Formula & Symmetry & Theory & net spin moment [μB per atom] \\
\hline
TaNi3S4 & P-43m & r2SCAN & 0.4 \\
Nb4VO12 & P1 & r²SCAN+U & 0.1 \\
Cu2VGe & P4/mmm, No. 123 & r2SCAN & 0.0 \\
SrAg(CO3)2 & C2/c, No. 15 & r2SCAN & 0.0 \\